Computed values

At the DFT-HSE06 level, a neutral Ti vacancy in LaTi2Zn9 [C2/m] (36-atom cell) shows a density of states within about 0.4 eV of the Fermi level of 0.323 states/eV per atom, a spin polarisation near the Fermi level of -8.23 %, a net spin moment of the cell of 7.304 μB and a largest spin moment on one atom of 1.191 μB.
According to DFT-HSE06, Sc incorporated on the Ba sublattice (Sc_Ba) in trigonal barium silicide [P-3m1] (11.1% Sc doping) has a density of states within about 0.4 eV of the Fermi level of 0.208 states/eV per atom.
At the DFT-HSE06 level, Au incorporated on the Cu sublattice (Au_Cu) in Mg6Pd2Cu [P-3m1] (sublattice concentration 1/4) shows a density of states within about 0.4 eV of the Fermi level of 0.280 states/eV per atom.
According to DFT-PBEsol, Sn incorporated on the Y sublattice (Sn_Y) in hexagonal yttrium disilicide (sublattice concentration 1/8) has a density of states within about 0.4 eV of the Fermi level of 0.489 states/eV per atom.
At the BEEF-vdW level, Cr incorporated on the Mo sublattice (Cr_Mo) (12-fold site) in Mo3B2 [P4/mbm] (sublattice concentration 1/18) shows a density of states within about 0.4 eV of the Fermi level of 0.565 states/eV per atom.
At the r2SCAN+rVV10 level, WCo4Al [P-3m1] shows a density of states within about 0.4 eV of the Fermi level of 0.937 states/eV per atom, a spin polarisation near the Fermi level of -40.31 % and a largest spin moment on one atom of 1.841 μB.
According to DFT (LDA), a neutral Ga vacancy (V_Ga) in In2GaBSb4 [Pmm2] (32-atom supercell) has a density of states within about 0.4 eV of the Fermi level of 0.339 states/eV per atom.
At the optB86b-vdW level, Zr5C4N [Immm] shows a density of states within about 0.4 eV of the Fermi level of 0.179 states/eV per atom.
According to SCAN+rVV10, H-phase Ti2AlN has a density of states within about 0.4 eV of the Fermi level of 0.419 states/eV per atom.
According to HSE12s, neutral Sn on the Te site (Sn_Te) (next to 3 Sn) in SnMoTe4 [P-6m2] (24-atom supercell) (remark: doubtful) has a density of states within about 0.4 eV of the Fermi level of 0.258 states/eV per atom.
At the DFT-HSE06 level, neutral Zn on the Cu site (Zn_Cu) (site 1 of 2) in PtCu6Zn [P4/mmm] (32-atom supercell) shows a density of states within about 0.4 eV of the Fermi level of 0.216 states/eV per atom.
According to DFT-PBEsol, a neutral La-on-Zn antisite in La4Zn2In [R-3m] (28-atom cell) has a density of states within about 0.4 eV of the Fermi level of 1.052 states/eV per atom.
At the r2SCAN+D3(BJ) level, Sb incorporated on the Pt sublattice (Sb_Pt) (site 1 of 2) in TiPt3Te8 [P-3m1] (sublattice concentration 1/12) shows a density of states within about 0.4 eV of the Fermi level of 0.433 states/eV per atom.
According to DFT-r2SCAN, CoCu5Sn6 [R-3] has a density of states within about 0.4 eV of the Fermi level of 0.429 states/eV per atom.
At the DFT (LDA) level, Sn substituting for Al (10-fold site) in Zr2Al3 [Fdd2] (1 in 18) shows a density of states within about 0.4 eV of the Fermi level of 0.548 states/eV per atom.
According to DFT-PBEsol, Ge incorporated on the Co sublattice (Ge_Co) in cobalt distannide [I4/mcm] (sublattice concentration 1/8) has a density of states within about 0.4 eV of the Fermi level of 0.566 states/eV per atom.
According to DFT-r2SCAN, Hf2MnO3 [P-62c] has a density of states within about 0.4 eV of the Fermi level of 0.221 states/eV per atom, a largest spin moment on one atom of 3.969 μB and an energy of mixing from HfO and MnO in the P-62m structure of -19.63 meV/atom.
At the rSCAN level, CoRuPt2Ni6Al6 [Imm2] shows a density of states within about 0.4 eV of the Fermi level of 0.595 states/eV per atom.
According to DFT-r2SCAN, neutral W on the Rh site (W_Rh) (site 2 of 3) in WRh3 [C2/m] (32-atom supercell) has a density of states within about 0.4 eV of the Fermi level of 0.708 states/eV per atom.
At the DFT-r2SCAN level, CoNiRu2Cu3 [Imm2] shows a density of states within about 0.4 eV of the Fermi level of 0.995 states/eV per atom, a spin polarisation near the Fermi level of -15.02 %, a largest spin moment on one atom of 1.813 μB and an energy of mixing from CoNi3Cu3 and CoRu3Cu3 in the Imm2 structure of 61.59 meV/atom.
According to BEEF-vdW, B incorporated on the O sublattice (B_O) in hexagonal zirconium(II) oxide [P-62m] (sublattice concentration 1/18) has a density of states within about 0.4 eV of the Fermi level of 0.208 states/eV per atom.
According to DFT-HSE06, a neutral Al vacancy (V_Al) in Ba2Au3Zn4Al [P-4m2] (40-atom supercell) has a density of states within about 0.4 eV of the Fermi level of 0.430 states/eV per atom.
At the MS-PBEl level, WC-type niobium(III) nitride shows a density of states within about 0.4 eV of the Fermi level of 0.139 states/eV per atom.
At the vdW-DF3-opt1 level, W2TiSi2C5 [R3m] shows a density of states within about 0.4 eV of the Fermi level of 0.408 states/eV per atom.
According to rSCAN, Ti incorporated on the Co sublattice (Ti_Co) in C15 NbCo2 (sublattice concentration 1/16) (remark: doubtful: the average over energy may be far from the value at the Fermi level itself, and can even change the other way) has a density of states within about 0.4 eV of the Fermi level of 1.382 states/eV per atom.
At the WC level, Bi incorporated on the Sn sublattice (Bi_Sn) in HfCuSn [I4/mmm] (sublattice concentration 1/10) shows a density of states within about 0.4 eV of the Fermi level of 0.350 states/eV per atom.
According to DFT-r2SCAN, Be incorporated on the Pt sublattice (Be_Pt) in L12 Pt3Sn (8.33% Be doping) has a density of states within about 0.4 eV of the Fermi level of 0.342 states/eV per atom.
According to DFT-r2SCAN, Fe2Co5NiPd4 [Cm] has a density of states within about 0.4 eV of the Fermi level of 0.728 states/eV per atom, a spin polarisation near the Fermi level of -67.40 % and a largest spin moment on one atom of 3.219 μB.
At the r2SCAN+rVV10 level, a neutral Ta vacancy (next to 3 Al, 3 Fe, 9 Mn and 1 Ta) in Ta3Mn7FeAl [P3m1] (36-atom cell) shows a density of states within about 0.4 eV of the Fermi level of 0.912 states/eV per atom, a spin polarisation near the Fermi level of 15.12 %, a net spin moment of the cell of 37.45 μB and a largest spin moment on one atom of 2.146 μB.
At the AM05 level, Ba3In2Bi3Sb [Cm] shows a density of states within about 0.4 eV of the Fermi level of 0.261 states/eV per atom.
At the DFT-HSE06 level, Ni incorporated on the Cu sublattice (Ni_Cu) in Rh2CuSi [Fm-3m] (sublattice concentration 1/8) shows a density of states within about 0.4 eV of the Fermi level of 0.268 states/eV per atom, a spin polarisation near the Fermi level of -24.72 %, a net spin moment of the cell of 2.774 μB and a largest spin moment on one atom of 1.295 μB.
At the DFT-HSE06 level, Be incorporated on the Fe sublattice (Be_Fe) in Fe3Ge [Pm-3m] (sublattice concentration 1/24) shows a density of states within about 0.4 eV of the Fermi level of 0.282 states/eV per atom, a spin polarisation near the Fermi level of -29.94 % and a largest spin moment on one atom of 3.044 μB.